Computed values

Task: estimate the HSE06 on r2SCAN+rVV10 geometries result for a free-standing (100) film of 6 cation layers cut from polar orthorhombic (Pca21) HfO2 (polar axis c, with 2 × (O added as a peroxide) on each face per 25 Å² cell) (remark: not checked against measurements; the k-mesh can miss a band edge).
Answer: χ (bulk CBM, two-surface average) 3.85 eV